{"formula": "one Li atom on suspended single-layer 1H-NbS2 with two vertically aligned S vacancies, one per face", "xc": "r2SCAN+rVV10 on rev-vdW-DF2 geometries", "remark": "this method missed its lab check; noisy, as this method makes the sheet falsely magnetic; a lower state that displaces an atom of the sheet isn't counted; a site away from the opening is lower", "Eb at the lowest-energy site, relative to the free atom (positive = bound) [eV]": 3.65, "lowest-energy-site energy with respect to an adatom on the pristine monolayer [eV]": 0.01}
{"formula": "cubic Rh", "sg": "Fm-3m, cubic", "case": "Al_Rh–Al_Rh defect pair, 108-site cell, d_pair = 3.80 Å, site-to-site distance 3.81 Å, 4 host neighbors in common", "xc": "DFT-r2SCAN", "remark": "this method missed its lab check on indium's pairs in Cu and Ag", "E_bind (> 0 attractive, < 0 repulsive) [eV]": -0.104}
{"formula": "single Sn atom on a freestanding 1L graphene sheet with no defects", "xc": "r2SCAN+rVV10", "remark": "this method missed its lab check", "Eb at the lowest-energy site, relative to the free atom (positive = bound) [eV]": 0.46, "ETS (through-sheet penetration, free atom = 0) [eV]": 10.29, "ΔE at the most stable site vs. bulk Sn [eV]": 2.93, "transition-state energy of through-layer migration, bulk tin as reference [eV]": 13.68}
{"formula": "one Cr atom on free-standing graphene with a divacancy rebuilt as three pentagons and three heptagons", "xc": "RPBE on r2SCAN+rVV10 geometries", "remark": "the same calculation in r2SCAN+rVV10 missed its lab check", "Eb at the lowest-energy site, relative to the free atom (positive = bound) [eV]": 1.08, "ETS (through-sheet penetration, free atom = 0) [eV]": 2.08, "lowest-energy-site energy with respect to an adatom on the pristine monolayer [eV]": -1.12, "energy at the through-sheet saddle point with respect to an adatom on the defect-free sheet [eV]": 2.04}
{"formula": "single Sb adatom on a free-standing pristine hexagonal SiO2 bilayer", "xc": "rev-vdW-DF2 on r2SCAN+rVV10 geometries", "remark": "the same calculation in r2SCAN+rVV10 missed its lab check", "Eb at the lowest-energy site, relative to the free atom (positive = bound) [eV]": 0.15}
{"formula": "one Li atom on free-standing monolayer 1H-MoS2 with two S vacancies, one in each face and as close as they can be, at 4% biaxial tension", "xc": "r2SCAN+rVV10", "remark": "this method missed its lab check", "Eb at the lowest-energy site, relative to the free atom (positive = bound) [eV]": 2.95, "ETS (through-sheet penetration, free atom = 0) [eV]": -0.38, "ΔE at the most stable site vs. bulk Li [eV]": -1.33, "transition-state energy of through-layer migration, bulk lithium as reference [eV]": 1.24, "lowest-energy-site energy with respect to an adatom on the pristine monolayer [eV]": -0.42, "energy at the through-sheet saddle point with respect to an adatom on the defect-free sheet [eV]": 2.15}
{"formula": "Mo adatom on free-standing 1H-WS2 monolayer with a W monovacancy", "xc": "RPBE on r2SCAN+rVV10 geometries", "remark": "the same calculation in r2SCAN+rVV10 missed its lab check", "Eb at the lowest-energy site, relative to the free atom (positive = bound) [eV]": 12.24, "lowest-energy-site energy with respect to an adatom on the pristine monolayer [eV]": -11.93}
{"formula": "individual Sb atom on free-standing graphene with a pore-6 defect (six atoms of one ring removed) and 6 N substitutionals on the rim sites", "xc": "rev-vdW-DF2 on r2SCAN+rVV10 geometries", "remark": "the same calculation in r2SCAN+rVV10 missed its lab check", "Eb at the lowest-energy site, relative to the free atom (positive = bound) [eV]": 4.13, "lowest-energy-site energy with respect to an adatom on the pristine monolayer [eV]": -3.95}
{"formula": "one Mn adatom on free-standing monolayer h-BN with a tetravacancy (one N and its three neighbours removed) with O substituted at all 6 rim sites", "xc": "HSE06+rVV10 on r2SCAN+rVV10 geometries", "remark": "the same calculation in r2SCAN+rVV10 missed its lab check", "Eb at the lowest-energy site, relative to the free atom (positive = bound) [eV]": 0.26, "lowest-energy-site energy with respect to an adatom on the pristine monolayer [eV]": -0.07}
{"formula": "one Sn atom on a perfect, vacancy-free 1T-TiS2 ML sheet (freestanding)", "xc": "HSE06+rVV10 on r2SCAN+rVV10 geometries", "remark": "the same calculation in r2SCAN+rVV10 missed its lab check", "Eb at the lowest-energy site, relative to the free atom (positive = bound) [eV]": 3.15, "ETS (through-sheet penetration, free atom = 0) [eV]": 1.08}
{"formula": "single Ir atom on free-standing monolayer 1H-MoTe2 with one Te of the top layer substituted by O", "xc": "rev-vdW-DF2 on r2SCAN+rVV10 geometries", "remark": "the same calculation in r2SCAN+rVV10 missed its lab check", "Eb at the lowest-energy site, relative to the free atom (positive = bound) [eV]": 5.09, "lowest-energy-site energy with respect to an adatom on the pristine monolayer [eV]": -1.43}
{"formula": "one Pt atom on free-standing monolayer 1H-MoS2 with one S vacancy in the top face, under 2% biaxial tensile strain", "xc": "HSE06+rVV10 on r2SCAN+rVV10 geometries", "remark": "the same calculation in r2SCAN+rVV10 missed its lab check", "Eb at the lowest-energy site, relative to the free atom (positive = bound) [eV]": 5.90, "ETS (through-sheet penetration, free atom = 0) [eV]": -1.55, "lowest-energy-site energy with respect to an adatom on the pristine monolayer [eV]": -2.87, "energy at the through-sheet saddle point with respect to an adatom on the defect-free sheet [eV]": 1.47}
{"formula": "one Cu atom on free-standing monolayer 1H-MoS2 with one S vacancy in the top face, under 6% biaxial tensile strain", "xc": "rev-vdW-DF2 on r2SCAN+rVV10 geometries", "remark": "the same calculation in r2SCAN+rVV10 missed its lab check", "Eb at the lowest-energy site, relative to the free atom (positive = bound) [eV]": 3.57, "ETS (through-sheet penetration, free atom = 0) [eV]": -1.98, "lowest-energy-site energy with respect to an adatom on the pristine monolayer [eV]": -1.61, "energy at the through-sheet saddle point with respect to an adatom on the defect-free sheet [eV]": -0.02}
{"formula": "single Cu atom on free-standing monolayer 1H-MoTe2 with one Te of the top layer substituted by O", "xc": "HSE06+rVV10 on r2SCAN+rVV10 geometries", "remark": "the same calculation in r2SCAN+rVV10 missed its lab check", "Eb at the lowest-energy site, relative to the free atom (positive = bound) [eV]": 1.68, "ETS (through-sheet penetration, free atom = 0) [eV]": -0.69, "lowest-energy-site energy with respect to an adatom on the pristine monolayer [eV]": -0.18, "energy at the through-sheet saddle point with respect to an adatom on the defect-free sheet [eV]": 0.80}
{"formula": "Sb adatom on free-standing 1H-WS2 monolayer with a WS_6 vacancy, one W removed with all six nearest S", "xc": "RPBE on r2SCAN+rVV10 geometries", "remark": "the same calculation in r2SCAN+rVV10 missed its lab check; the empty opening is metastable", "Eb at the lowest-energy site, relative to the free atom (positive = bound) [eV]": 6.39, "lowest-energy-site energy with respect to an adatom on the pristine monolayer [eV]": -6.48}
{"formula": "cubic Cu", "sg": "Fm-3m, cubic", "case": "pair of substitutional fluorine (replacing copper) and interstitial hydrogen atoms, pair at 2.09 Å in a cell of 108 lattice sites, no bridging host atoms, 3 Cu in the first shell of H", "xc": "RPBE on rescaled r2SCAN geometries", "remark": "not checked against measurements", "E_bind (> 0 attractive, < 0 repulsive) [eV]": 0.070}
{"formula": "one Mg adatom on free-standing monolayer h-BN with a tetravacancy (one N and its three neighbours removed) with O substituted at all 6 rim sites", "xc": "rev-vdW-DF2 on r2SCAN+rVV10 geometries", "remark": "the same calculation in r2SCAN+rVV10 missed its lab check", "Eb at the lowest-energy site, relative to the free atom (positive = bound) [eV]": 0.20, "lowest-energy-site energy with respect to an adatom on the pristine monolayer [eV]": -0.05}
{"formula": "single Nb adatom on a free-standing pristine hexagonal SiO2 bilayer", "xc": "HSE06+rVV10 on r2SCAN+rVV10 geometries", "remark": "the same calculation in r2SCAN+rVV10 missed its lab check", "Eb at the lowest-energy site, relative to the free atom (positive = bound) [eV]": 1.05, "ETS (through-sheet penetration, free atom = 0) [eV]": 0.26}
{"formula": "one Pt atom on free-standing monolayer 1H-MoSe2 with one Mo vacancy", "xc": "r2SCAN+rVV10", "remark": "this method missed its lab check", "Eb at the lowest-energy site, relative to the free atom (positive = bound) [eV]": 8.38, "ETS (through-sheet penetration, free atom = 0) [eV]": -8.19, "ΔE at the most stable site vs. bulk Pt [eV]": -2.27, "transition-state energy of through-layer migration, bulk platinum as reference [eV]": -2.08, "lowest-energy-site energy with respect to an adatom on the pristine monolayer [eV]": -5.39, "energy at the through-sheet saddle point with respect to an adatom on the defect-free sheet [eV]": -5.21}
{"formula": "one Pd atom on free-standing pristine monolayer GaS", "xc": "HSE06+rVV10 on r2SCAN+rVV10 geometries", "remark": "the same calculation in r2SCAN+rVV10 missed its lab check", "Eb at the lowest-energy site, relative to the free atom (positive = bound) [eV]": 2.94, "ETS (through-sheet penetration, free atom = 0) [eV]": -1.38}
{"formula": "single Co atom on freestanding 1T-PtSe2 monolayer with two Se vacancies at nearest sites on opposite faces", "xc": "RPBE on r2SCAN+rVV10 geometries", "remark": "the same calculation in r2SCAN+rVV10 missed its lab check", "Eb at the lowest-energy site, relative to the free atom (positive = bound) [eV]": 3.40, "ETS (through-sheet penetration, free atom = 0) [eV]": -2.75, "lowest-energy-site energy with respect to an adatom on the pristine monolayer [eV]": -1.71, "energy at the through-sheet saddle point with respect to an adatom on the defect-free sheet [eV]": -1.06}
{"formula": "single Pt atom on freestanding 1T-SnS2 monolayer with two S vacancies at nearest sites on opposite faces", "xc": "RPBE on r2SCAN+rVV10 geometries", "remark": "the same calculation in r2SCAN+rVV10 missed its lab check", "Eb at the lowest-energy site, relative to the free atom (positive = bound) [eV]": 5.13, "ETS (through-sheet penetration, free atom = 0) [eV]": -3.76, "lowest-energy-site energy with respect to an adatom on the pristine monolayer [eV]": -1.21, "energy at the through-sheet saddle point with respect to an adatom on the defect-free sheet [eV]": 0.16}
{"formula": "one Ir atom on free-standing monolayer 1H-MoS2 with two neighbouring S vacancies in the upper face", "xc": "rev-vdW-DF2 on r2SCAN+rVV10 geometries", "remark": "the same calculation in r2SCAN+rVV10 missed its lab check", "Eb at the lowest-energy site, relative to the free atom (positive = bound) [eV]": 5.88, "lowest-energy-site energy with respect to an adatom on the pristine monolayer [eV]": -2.43}
{"formula": "one Al atom on free-standing monolayer h-BN with a four-atom hole (one B and its three neighbours)", "xc": "HSE06+rVV10 on r2SCAN+rVV10 geometries", "remark": "the same calculation in r2SCAN+rVV10 missed its lab check", "Eb at the lowest-energy site, relative to the free atom (positive = bound) [eV]": 1.29, "ETS (through-sheet penetration, free atom = 0) [eV]": 0.49, "lowest-energy-site energy with respect to an adatom on the pristine monolayer [eV]": -0.97, "energy at the through-sheet saddle point with respect to an adatom on the defect-free sheet [eV]": 0.81}
{"formula": "one zirconium atom on free-standing graphene with a six-atom hole (one ring) whose 6 rim atoms each carry one fluorine atom", "xc": "r2SCAN+rVV10", "remark": "this method missed its lab check; a lower state that displaces an atom of the sheet isn't counted", "Eb at the lowest-energy site, relative to the free atom (positive = bound) [eV]": 2.21, "ΔE at the most stable site vs. bulk Zr [eV]": 3.75, "lowest-energy-site energy with respect to an adatom on the pristine monolayer [eV]": -0.35}
{"formula": "one Ta atom on suspended single-layer 1H-MoTe2 with two vertically aligned Te vacancies, one per face", "xc": "r2SCAN+rVV10", "remark": "this method missed its lab check", "Eb at the lowest-energy site, relative to the free atom (positive = bound) [eV]": 6.94, "ETS (through-sheet penetration, free atom = 0) [eV]": -5.99, "ΔE at the most stable site vs. bulk Ta [eV]": 1.37, "transition-state energy of through-layer migration, bulk tantalum as reference [eV]": 2.31, "lowest-energy-site energy with respect to an adatom on the pristine monolayer [eV]": -4.49, "energy at the through-sheet saddle point with respect to an adatom on the defect-free sheet [eV]": -3.55}
{"formula": "cubic Co", "sg": "Fm-3m, cubic", "case": "pair of oxygen interstitials, 108-site supercell, pair separation 2.46 Å, 2 common host neighbors, each O coordinated by 6 Co, ferromagnetic alignment", "xc": "PBEsol on rescaled r2SCAN geometries", "remark": "not checked against measurements", "E_bind (> 0 attractive, < 0 repulsive) [eV]": 0.161}
{"formula": "one Ag atom on free-standing graphene with a six-atom hole (one ring) whose 6 rim atoms are replaced by N", "xc": "r2SCAN+rVV10", "remark": "this method missed its lab check", "Eb at the lowest-energy site, relative to the free atom (positive = bound) [eV]": 3.29, "ΔE at the most stable site vs. bulk Ag [eV]": -0.13, "lowest-energy-site energy with respect to an adatom on the pristine monolayer [eV]": -3.01}
{"formula": "one Ru adatom on freestanding perfect 1H-WSe2 monolayer with the in-plane lattice expanded by 4% biaxially", "xc": "HSE06+rVV10 on r2SCAN+rVV10 geometries", "remark": "the same calculation in r2SCAN+rVV10 missed its lab check", "Eb at the lowest-energy site, relative to the free atom (positive = bound) [eV]": 2.73, "ETS (through-sheet penetration, free atom = 0) [eV]": -1.71}
{"formula": "individual Zn atom on substrate-free graphene with an isolated C monovacancy", "xc": "RPBE on r2SCAN+rVV10 geometries", "remark": "the same calculation in r2SCAN+rVV10 missed its lab check", "Eb at the lowest-energy site, relative to the free atom (positive = bound) [eV]": 0.73, "ETS (through-sheet penetration, free atom = 0) [eV]": 1.26, "lowest-energy-site energy with respect to an adatom on the pristine monolayer [eV]": -0.83, "energy at the through-sheet saddle point with respect to an adatom on the defect-free sheet [eV]": 1.16}
{"formula": "one Mo atom on a free-standing InSe monolayer missing one Se atom from its upper face", "xc": "HSE06+rVV10 on r2SCAN+rVV10 geometries", "remark": "the same calculation in r2SCAN+rVV10 missed its lab check", "Eb at the lowest-energy site, relative to the free atom (positive = bound) [eV]": 4.49, "lowest-energy-site energy with respect to an adatom on the pristine monolayer [eV]": -3.51}
{"formula": "cubic Al", "sg": "Fm-3m, cubic", "case": "complex of substitutional Si_Al with off-centre F_Al, cell with 108 lattice sites, actual separation 3.34 Å, nominal site separation 4.88 Å, 2 bridging host atoms, F 3-fold coordinated to Al", "xc": "DFT-r2SCAN", "remark": "this method missed its lab check on indium's pairs in Cu and Ag; may include binding to the vacancy beside F", "E_bind (> 0 attractive, < 0 repulsive) [eV]": 0.005}